First-principles data

Formula, Symmetry, observed, Method, Incompressibility [GPa]
NbIr, P4/mmm, bulk modulus 301 GPa (CuAu type), PET-OMAD-S (machine-learned potential), 253
CuAgI2, P-4m2, -, vdW-DF, 26